Simulation summary

- CsCl-type LuAu: r²SCAN density of electronic states g(E) within roughly 0.2 eV on either side of the Fermi level 0.459 states/eV per atom, Fermi velocity averaged over the Fermi surface 7.843 10⁵ m/s
- Si₂CGe in P3m1, (112̄0) face, d_slab = 5.2 Å: GGA-PBEsol density of electronic states g(E) within roughly 0.2 eV on either side of the Fermi level 0.503 states/eV per atom
- fcc ruthenium metal, (111) face, d_slab = 15.2 Å: optB88-vdW density of electronic states g(E) within roughly 0.2 eV on either side of the Fermi level 1.226 states/eV per atom
- AlTaCSi in R3m, (112̄0) face, d_slab = 6.1 Å: GGA-PBE density of electronic states g(E) within roughly 0.2 eV on either side of the Fermi level 0.424 states/eV per atom
- LuAl₃ in P6₃/mmc: r²SCAN density of electronic states g(E) within roughly 0.2 eV on either side of the Fermi level 0.329 states/eV per atom
- PbSnSSe in P3m1: r²SCAN density of electronic states g(E) within roughly 0.2 eV on either side of the Fermi level 0.042 states/eV per atom
- fcc nickel, (110) face, d_slab = 14.7 Å: revPBE density of electronic states g(E) within roughly 0.2 eV on either side of the Fermi level 1.697 states/eV per atom, spin polarisation near the Fermi level -81.21 %, largest local spin magnetic moment μ_spin 0.771 μB
- BaFe₂PAs in I4mm, (100) face, d_slab = 7.7 Å: GGA-PBE (remark: doubtful) density of electronic states g(E) within roughly 0.2 eV on either side of the Fermi level 1.385 states/eV per atom
- TaSnSe₄ in P2/m, nanosheet, 2-layer: r²SCAN density of electronic states g(E) within roughly 0.2 eV on either side of the Fermi level 0.382 states/eV per atom
- NbTaC in P3m1: DFT-LDA density of electronic states g(E) within roughly 0.2 eV on either side of the Fermi level 0.317 states/eV per atom, Fermi velocity averaged over the Fermi surface 3.111 10⁵ m/s
- fcc platinum, (001) face, d_slab = 9.9 Å: rVV10 density of electronic states g(E) within roughly 0.2 eV on either side of the Fermi level 1.859 states/eV per atom
- CaCo2As2 in I4/mmm, (100) surface, 6.0 Å film: WC density of electronic states g(E) within roughly 0.2 eV on either side of the Fermi level 0.826 states/eV per atom, largest local spin magnetic moment μ_spin 0.001 μB